First-principles data

At the r2SCAN+rVV10 level, Ta$_{2}$Se [No. 129] shows a colour CIELAB (L*) of 74, a colour CIELAB (a*) of 4, a colour CIELAB (b*) of 5 and a colour CIELAB (C*) of 7.
At the r2SCAN+rVV10 level, CaGaBi$_{2}$ [No. 129] shows a colour CIELAB (L*) of 84, a colour CIELAB (a*) of -1, a colour CIELAB (b*) of 0.00 and a colour CIELAB (C*) of 1.
According to DFT-r2SCAN, RhIrPt$_{2}$ [No. 99] has a colour CIELAB (L*) of 91, a colour CIELAB (a*) of 0.00, a colour CIELAB (b*) of 2 and a colour CIELAB (C*) of 2.
According to DFT-r2SCAN, MgPt$_{2}$Zn$_{2}$ [No. 12] has a colour CIELAB (L*) of 79, a colour CIELAB (a*) of 4, a colour CIELAB (b*) of 6 and a colour CIELAB (C*) of 8.
At the DFT-r2SCAN level, BaScMg$_{2}$ [No. 123] shows a colour CIELAB (L*) of 79, a colour CIELAB (a*) of -2, a colour CIELAB (b*) of 4 and a colour CIELAB (C*) of 4.
At the DFT-r2SCAN level, YPd4Sn12 [Im-3] shows a colour CIELAB (L*) of 87, a colour CIELAB (a*) of -4, a colour CIELAB (b*) of 3 and a colour CIELAB (C*) of 5.
At the DFT-r2SCAN level, Zr$_{2}$Se$_{3}$ [No. 15] shows a colour CIELAB (L*) of 54, a colour CIELAB (a*) of 3, a colour CIELAB (b*) of -6 and a colour CIELAB (C*) of 6.
At the DFT-r2SCAN level, Sc3IrZn2 [Cmmm] shows a colour CIELAB (L*) of 74, a colour CIELAB (a*) of 3, a colour CIELAB (b*) of 3 and a colour CIELAB (C*) of 5.